The recoil ejection of F from the surface of Si(110), with one H on each top Si atom, then modified (added HF: 1.6 per nm²) (kick along the outward normal to the F atom, which has 1 F-Si bond to the surface and is outermost, 1.25 nm² cell at 0 K) was studied in r²SCAN molecular dynamics (remark: not checked against measurements), where its estimated residual outward kinetic energy of F2(SiH) after escape, for a recoil energy of 5.548 eV equals 0.39 eV, its estimated residual outward kinetic energy of F2(SiH) after escape, for a recoil energy of 6.873 eV equals 0.78 eV, its estimated residual outward kinetic energy of F2(SiH) after escape, for a recoil energy of 7.65 eV equals 0.75 eV and its outward E_kin of F after escape (estimate for 9.495 eV recoil) equals 0.69 eV.
Zn on Zr's site in ZrO2 (Pca21) was studied in HSE06, where its maximum stable charge state, q_max equals 2 e and its lowest stable defect charge state equals -2 e.
S on C's site next to interstitial F in 4H-SiC (P63mc) (in its lowest form at each charge) was studied in r²SCAN (remark: not checked against measurements), where its lowest principal elastic dipole moment at charge 0 (positive sign: defect expands the lattice) equals 24.9 eV, its second-largest principal component of the elastic dipole tensor for charge state 0 (positive if the defect expands the lattice) equals 25.3 eV and its P_1 in the 0 charge state (elastic dipole principal values ordered P_1 ≥ P_2 ≥ P_3, positive for dilatation of the crystal) equals 26.1 eV.
A surface Ni atom (bonded to 4 Si, and to Cl of the adsorbate; 0.2 Å above the adsorbate-free surface's top heavy atom) beside intact adsorbed AlMeCl2 on clean NiSi(010) surface (indexed in Pnma with b as the shortest axis) (surface coverage 0.89 nm⁻²) was studied in RPBE ΔSCF on r²SCAN+rVV10 geometries (remark: its lab check passed, but had no case like this; the thin slab distorts; the surface is metastable, as it has a lower form; at best metastable, as a reacted form is lower), where its Ni 2p3/2 CLS relative to the substrate component equals -0.83 eV.
1.4×10²¹ cm⁻³ C-doped InAlP2 (P-4m2 host, Al-site dopant fraction 12.5%) (chemically ordered alloy, neutral supercell dopants, host r2SCAN lattice constants, m site symmetry, SOC neglected) was studied in LAK on r²SCAN geometries (remark: not checked against measurements; another form is close in energy, and other methods may prefer it), where its ΔE_CBM (doped minus undoped, host cores aligned) equals 0.146 eV, its spectral weight retained by the conduction band edge equals 62 %, its carbon character of the conduction band edge equals 1.1 % and its spin splitting at the bottom of the conduction band (E_minority − E_majority) equals 0.084 eV.
Within PBEsol ΔSCF on HSE06 geometries, an O atom (bonded to 1 Hf at 1.93 Å and 1 Zr at 1.99 Å with an angle of 102°; 2.4 Å from the defect's centre; 0.2 Å into the amorphous SiO2 from the SiO2/Hf0.5Zr0.5O2 interface nearest the channel's lower face) at interstitial H (charge -1; 2.2 Å into the amorphous SiO2 from the SiO2/Hf0.5Zr0.5O2 interface nearest the channel's lower face) in a stack of Hf0.5Zr0.5O2/SiO2 on a (001)-oriented silicon substrate (remark: atoms' shifts narrowly missed their lab check; one small model of the interface) is found to have an O 1s core-level shift (CLS) referenced to the mean binding energy within the a-SiO2 on the channel's upper side in the absence of the defect of -2.56 eV, an initial-state contribution to the O 1s core-level shift, referenced to the mean line in the defect-free amorphous SiO2 on the channel's upper face of -1.27 eV and a screening contribution to the O 1s CLS vs. the mean line in defect-free amorphous SiO2 on the upper face of the channel of -1.29 eV.
Within rev-vdW-DF2, the band of the Si-O stretch of OH bonded to Si (the lower in wavenumber of 2 such; one mode per cell) on α-quartz SiO2(0001) with a geminal silanol density of 9.7 nm⁻² (A_cell = 1.4 nm²) is found to have an average length of the stretching bonds of 1.650 Å.
Within r²SCAN, a nitrogen antisite on the boron site (NB) in h-BN (P6_3/mmc) (total magnetization (μB): 0 for q = 0, 1 for q = -1) (remark: the same atoms are lower as another defect; one vibration describes it poorly; such values missed their lab check) is found to have a Huang–Rhys S of the final charge state 0 after a vertical transition at the geometry of charge state -1 of 32, a ħω_eff, charge state q = 0, along the 0/-1 configuration coordinate of 60 meV, a ħω_eff, charge state q = -1, along the 0/-1 configuration coordinate of 35 meV and an emission linewidth at 0 K for hole capture by the -1 charge state of 0.53 eV.
Within HSE06, a vacancy on the zirconium sublattice (VZr) in ZrSiO4 (I4_1/amd) (charge -1, spin 1/2, about C1 symmetry, nucleus: Zr with 8 O at 2.11 to 2.29 Å, 4.22 Å from the atom with the most spin) (remark: this charge is never the stable one; the state is in doubt; the isotropic part is numerically unsure by about 3 MHz; the isotropic part lacks core polarization) is found to have an A(⁹¹Zr) principal value (smallest in magnitude) of 0.54 MHz, a ⁹¹Zr hyperfine interaction tensor eigenvalue of second-largest magnitude of 0.82 MHz and a largest-magnitude principal value of the ⁹¹Zr hyperfine tensor of 1.06 MHz.
Within RPBE//r²SCAN+rVV10, the etch step Br(g) → Br (on its neighbour Ge), with none of the surface's bonds parted (the first reaction of Br• near the Ge-Ge back bond of (*Ge)GeBr3; once the site has reacted with 2 HBr) on germanium (100)-(2×1) with a single hydrogen on each dimer atom (A = 1.28 nm² per surface cell) (remark: r2SCAN+rVV10 missed its lab check on barriers; a barrierless path may exist; a lower path may exist; another bond may react more easily; its electronic state is in doubt; semilocal DFT tends to lower or remove radicals' barriers; the etchant has already bound at the start; the saddle may be that of another motion) is found to have an E_TS − E_IS of 0.61 eV.
The reaction Si-N + HCl → Si-Cl + H-N of one molecule with one Si-N bond in SiN:H (Si-rich, amorphous, H content 13 at.%, model Si52N56H16) (attack on Si with 3 N and 1 Si neighbours at one 1.76 Å bond chosen for a low-lying transition state, the departing N joined to 3 Si at 106° and 117° to the bond) was studied in PBE0-D3(BJ) on r²SCAN+rVV10 geometries (remark: the glass is a bond-switching model; the highest of 2 saddles; the attacked bond doesn't fully break), where its calculated band gap E_g at Γ for the transition structure equals 3.96 eV.
The ligand transfer F* + SiHCl(CH3)2 → H* + SiFCl(CH3)2, which hands H to a top Hf atom (originally bonded to 5 F and 3 O) on fluorinated monoclinic HfO2(-111), with 18.3 F per nm² (1.31 nm² cell) was studied in r²SCAN+rVV10 (remark: the product has a lower form; the starting site has a lower form; the surface is metastable, as it has a lower form), where its d(H–Hf) of the new bond in the product equals 1.81 Å.